According to HSE06 on r²SCAN geometries, a Zn atom (bonded to 4 O at 1.91 to 2.08 Å) in a-Ga-Zn-O (cation ratio Ga:Zn = 1:5) (undefected host, quenched structure no. 3) (remark: such values missed their lab check; a learned potential made the glass) has a zinc-67 quadrupolar coupling C_Q of -22.4 MHz.
At the ωB97M-V//ωB97X-D3(BJ) level, gaseous Co(OAc)3⁻ (anion of: tris(acetato)cobalt) shows a multiplicity of the most stable spin state of 4.
According to RPBE//rev-vdW-DF2, cyclo[CH(CH3)CH2N(CH3)2SiHO]* → cyclo[CH(CH3)CH2N(CH3)2SiO]* + H* on Ni(111) has an activation energy from the adsorbed reactant of 0.02 eV.
At the optB88-vdW//rev-vdW-DF2 level, the bond-breaking step (CH3)3CNH2* → (CH3)3CNH* + H* on oxygen-precovered molybdenum (110), 10.7 O nm⁻² (in-plane cell area 1.12 nm²) (remark: the same calculation in rev-vdW-DF2 missed its lab check on clean surfaces' barriers; the layer has a lower arrangement that the search missed; the barrier may be too high, as the path starts above the reactants' lowest state; the layer rearranges into a higher form than its reference, and a lower one may exist) shows an activation energy from the adsorbed reactant of 1.43 eV and a transition-state energy relative to that on the clean surface, both referenced to the gas phase of 0.52 eV.